Calculations on a neutral interstitial He atom (He_i) in RuTlTeO6 (P312) (supercell size: 27 atoms) with BEEF-vdW yield a density of states N(E) averaged over approximately E_F ± 0.4 eV of 0.370 states/eV per atom, a spin polarization P close to the Fermi level of -24.88 %, a total magnetic moment per cell of 3.719 μ_B and a highest spin moment of any atom of 1.078 μ_B.
Calculations on a neutral Pd antisite on the Zn site (Pd_Zn) in Sr2PdZn intermetallic (R3m) (supercell size: 28 atoms) with LDA yield a density of states N(E) averaged over approximately E_F ± 0.4 eV of 0.540 states/eV per atom.
With PBEsol, we obtain for a neutral missing Mn atom (V_Mn) in MnCu4ZnAl2 intermetallic (P4/mmm) (supercell size: 32 atoms) a density of states N(E) averaged over approximately E_F ± 0.4 eV of 0.377 states/eV per atom, a spin polarization P close to the Fermi level of -21.84 %, a total magnetic moment per cell of 9.028 μ_B and a highest spin moment of any atom of 3.083 μ_B.
Calculations on a neutral missing Mo atom (V_Mo) in tantalum niobium molybdenum silicide (TaNb2Mo2Si10) (Fmmm) (supercell size: 45 atoms) with PBEsol yield a density of states N(E) averaged over approximately E_F ± 0.4 eV of 0.364 states/eV per atom.
With LDA, we obtain for a Sn substitutional on Pt (Sn_Pt) in sodium platinum oxide (NaPt3O4) (Pm-3n) (on 1 of 12 sublattice sites) a density of states N(E) averaged over approximately E_F ± 0.4 eV of 0.171 states/eV per atom.
Calculations on a neutral missing Ni atom (V_Ni) in RuNi4 intermetallic (I4/m) (supercell size: 30 atoms) with PBEsol yield a density of states N(E) averaged over approximately E_F ± 0.4 eV of 1.601 states/eV per atom.
With r²SCAN+SOC, we obtain for CaIrNi (C2/m) a density of states N(E) averaged over approximately E_F ± 0.4 eV of 0.696 states/eV per atom.
Calculations on Ge substituting for Si in Ba3Ga4Si2 (C2/m) (1 in 6) with HSE06 yield a density of states N(E) averaged over approximately E_F ± 0.4 eV of 0.347 states/eV per atom.
With r2SCAN, we obtain for a neutral interstitial He atom (He_i) in Sc5Al3 intermetallic (P4/mmm) (supercell size: 32 atoms) a density of states N(E) averaged over approximately E_F ± 0.4 eV of 0.820 states/eV per atom.
With PBEsol, we obtain for a neutral missing Ba atom (V_Ba) in barium rhodium phosphide (BaRh2P2) (I4/mmm) (supercell size: 25 atoms) a density of states N(E) averaged over approximately E_F ± 0.4 eV of 0.571 states/eV per atom.
With PBEsol, we obtain for a neutral missing Sr atom (V_Sr) (9-fold site) in strontium iridium indium silicide (Sr2Ir2InSi) (P4mm) (supercell size: 24 atoms) a density of states N(E) averaged over approximately E_F ± 0.4 eV of 0.406 states/eV per atom.
Calculations on Cu2Al3 intermetallic (P-3m1) with r2SCAN yield a density of states N(E) averaged over approximately E_F ± 0.4 eV of 0.229 states/eV per atom.
With r²SCAN+rVV10, we obtain for a neutral missing Se atom (V_Se) in NbW3S6Se2 (P-6m2) (supercell size: 36 atoms) a density of states N(E) averaged over approximately E_F ± 0.4 eV of 0.207 states/eV per atom.
With MS-PBEl, we obtain for Hf4C3O (Cmmm) a density of states N(E) averaged over approximately E_F ± 0.4 eV of 0.220 states/eV per atom.
With r²SCAN+SOC, we obtain for a neutral missing Ga atom (V_Ga) (5-fold site) in barium zinc gallium silicide (Ba2Zn4Ga3Si) (P-4m2) (supercell size: 30 atoms) a density of states N(E) averaged over approximately E_F ± 0.4 eV of 0.420 states/eV per atom.
With r2SCAN, we obtain for an As substitutional on Si (As_Si) (next to 1 C) in Si3C (P-3m1) (dopant: As, 16.7%) a density of states N(E) averaged over approximately E_F ± 0.4 eV of 0.205 states/eV per atom.
Calculations on nickel antimonide (Ni8Sb) (I4/mmm) with PBEsol yield a density of states N(E) averaged over approximately E_F ± 0.4 eV of 1.512 states/eV per atom, a spin polarization P close to the Fermi level of -21.61 % and a highest spin moment of any atom of 0.263 μ_B.
Calculations on Pd substituting for Sb in Cu3SbS4 (Pmn21) (1 in 4) with PBEsol yield a density of states N(E) averaged over approximately E_F ± 0.4 eV of 0.407 states/eV per atom.
Calculations on a Ge substitutional on B (Ge_B) (site 1 of 4) in Al3B4N6As (R3m) (dopant: Ge, 25%) with r2SCAN yield a density of states N(E) averaged over approximately E_F ± 0.4 eV of 0.160 states/eV per atom.
Calculations on a Pb substitutional on Pd (Pb_Pd) in FePtPdCu intermetallic (I-4m2) (on 1 of 8 sublattice sites) with r²SCAN+rVV10 yield a density of states N(E) averaged over approximately E_F ± 0.4 eV of 0.435 states/eV per atom, a spin polarization P close to the Fermi level of -45.13 % and a highest spin moment of any atom of 3.472 μ_B.
With optB88-vdW, we obtain for Ti4AgIn3 intermetallic (Fmmm) a density of states N(E) averaged over approximately E_F ± 0.4 eV of 1.053 states/eV per atom.
Calculations on YGa4Al intermetallic (Pmma) with r²SCAN+SOC yield a density of states N(E) averaged over approximately E_F ± 0.4 eV of 0.332 states/eV per atom.
With r²SCAN+D3(BJ)-ATM, we obtain for B substituting for Te (12-fold site) in Pd20Te7 (R-3) (1 in 7) a density of states N(E) averaged over approximately E_F ± 0.4 eV of 0.450 states/eV per atom.
With HSE12s, we obtain for Co3NiGe8 (C2) a density of states N(E) averaged over approximately E_F ± 0.4 eV of 0.239 states/eV per atom.
With HSE06, we obtain for a neutral Y vacancy in Y2Ir4RhB4 (Fmmm) (33-atom cell) a density of states N(E) averaged over approximately E_F ± 0.4 eV of 0.114 states/eV per atom.
With HSE06, we obtain for a neutral Mg vacancy in MgPt2Ga (P63/mmc) (32-atom cell) a density of states N(E) averaged over approximately E_F ± 0.4 eV of 0.326 states/eV per atom.
Calculations on zirconium iron nickel silicide (ZrFeNiSi2) (I-4m2) with r²SCAN-L yield a density of states N(E) averaged over approximately E_F ± 0.4 eV of 0.608 states/eV per atom.
Calculations on a neutral missing Nb atom (V_Nb) in Nb2MoRu intermetallic (P4/mmm) (supercell size: 32 atoms) with PBEsol yield a density of states N(E) averaged over approximately E_F ± 0.4 eV of 0.616 states/eV per atom.
Calculations on V substituting for Ti in Ti2C (I41/amd) (1 in 16) with BEEF-vdW yield a density of states N(E) averaged over approximately E_F ± 0.4 eV of 0.608 states/eV per atom.
Calculations on RbK5AsBi (P-6m2) with PBEsol yield a density of states N(E) averaged over approximately E_F ± 0.4 eV of 0.631 states/eV per atom and a mixing energy relative to K6AsBi and Rb6AsBi in the P-6m2 structure of 16.4 meV/atom.
Calculations on the neutral Al self-interstitial (Al_i) in indium aluminum arsenide (In5AlAs6) (P-1) (supercell size: 36 atoms) with HSE06 yield a density of states N(E) averaged over approximately E_F ± 0.4 eV of 0.331 states/eV per atom.
With r²SCAN+SOC, we obtain for a Ga substitutional on Pd (Ga_Pd) in CsCl-type PdAl (dopant: Ga, 6.25%) a density of states N(E) averaged over approximately E_F ± 0.4 eV of 0.286 states/eV per atom.